First-principles data

Task: estimate the r2SCAN on r2SCAN+rVV10 geometries result for a self-supporting (112)-cut sheet of tetragonal anatase (I41/amd) TiO<sub>2</sub> made up of 6 layers of cations (biaxially strained by -2%, no adsorbates) (remark: not checked against measurements; these methods wrongly put other TiO2 phases below rutile).
Answer: energy relative to the bulk rutile (P42/mnm) phase without strain 291.5 meV per cation and energy of the equally strained crystal that it was cut from relative to the bulk rutile (P42/mnm) phase without strain -17.5 meV per cation